First-principles data

## trigonal manganese trichloride (MnCl3) in P3_212, No. 153, isolated sheet, layer number N = 1
rVV10 results
remark: not the ground state
mean nearest-neighbour distance: 2.280 Å
z_max − z_min of the atomic positions: 2.759 Å
lattice parameter a: 6.432 Å
unit-cell edge length b: 10.12 Å

## monoclinic MoReS4 in Cm, No. 8, isolated sheet, layer number N = 1
vdW-DF-cx results
WF: 4.66 eV

## hexagonal ordered In0.5Ga0.5S0.5Se0.5 in P6_3mc, No. 186, isolated sheet, N = 4 layers
rVV10 results
remark: doubtful
electron affinity: 5.08 eV

## hexagonal CdZn2Se3 in P6_3mc, No. 186, (10-10) surface, thickness t = 3.5 Å
DFT (PBE) results
electron affinity: 3.28 eV

## ReRu in P-3m1, (10-10) surface, 4.8 Å film
DFT (PBEsol) results
near-Fermi-level density of states (DOS, window half-width ≈ 0.2 eV): 1.214 states/eV per atom

## cubic MgCu2 in Fd-3m, No. 227, neutral Mg monovacancy (VMg), 24-atom cell, Cu-rich growth conditions
PBE+D3(BJ) results
remark: doubtful: it includes the strain energy of another functional's geometry
E_f: 1.79 eV

## tetragonal ScHf4N5 in I4/m, No. 87, (001) surface, thickness t = 9.0 Å
DFT (PBE) results
mean nearest-neighbour distance: 2.172 Å
film thickness measured between the outermost atomic centers: 6.945 Å
smallest interatomic separation: 2.071 Å

## orthorhombic ordered Si0.5Ge0.5 in Imm2, No. 44, Sn substituting for Ge (SnGe) (site 3 of 3), on 1 of 15 sublattice sites
DFT (PBEsol) results
lattice parameter a: 3.944 Å
unit-cell edge length b: 3.953 Å
unit cell dimension c: 16.75 Å
mean distance between the dopant and its 4 nearest neighbours: 2.563 Å
ΔV_atom/V_atom: 1.490 %

## rhombohedral ordered Na0.5Li0.5BiO3 in R32, No. 155
r2SCAN meta-GGA results
me*: 0.58 m₀

## Pb3Sn3S5Se in Cm, neutral S-on-Pb antisite (next to 6 S), 36-atom cell
r2SCAN0 results
remark: doubtful
calculated width of the largest electronic gap close to EF: 0.625 eV
calculated HOMO-LUMO energy gap ΔEHL: 0.625 eV

## HfZr5N6 in P2/m
DFT (PBEsol) results
lattice parameter a: 5.567 Å
unit-cell edge length b: 3.211 Å
unit cell dimension c: 7.873 Å

## Ta2O5 in Cmmm, W substituting for Ta, 1 in 8
PET-OMAD-S (machine-learned potential) results
substitutional energy: 2.72 eV

## tetragonal ordered Si1.5Ge0.5C in I-4m2, No. 119
SevenNet-l3i5 (machine-learned potential) results
remark: doubtful: it relaxed to a cell whose proportions differ from the given one's by over 8%
Hill-averaged shear modulus GH: 47.59 GPa
modulus of elasticity (Hill average): 127.0 GPa
c11: 203.7 GPa
c12: 45.06 GPa
c13: 116.8 GPa
c33: 217.3 GPa

## ordered AlSe0.5S0.5, isolated sheet
PBE+D3(BJ) results
electron affinity: 3.92 eV

## trigonal ordered Sn0.5Ge0.5 in P3m1, No. 156, In substituting for Sn (InSn) (site 2 of 4), doped with 6.25% indium and biaxially strained by +1% in the (0001) plane
DFT-LDA results
remark: doubtful
total magnetic moment per cell: 0.000 μ_B
highest spin moment of any atom: 0.000 μ_B

## hcp ruthenium metal in P6_3/mmc, No. 194, (0001) surface, thickness t = 17.2 Å
PBEsol+SOC results
calculated energy gap: 0.00 eV
experiment: bulk Ru (hexagonal, P63/mmc): band gap = 0 eV (a metal, no gap)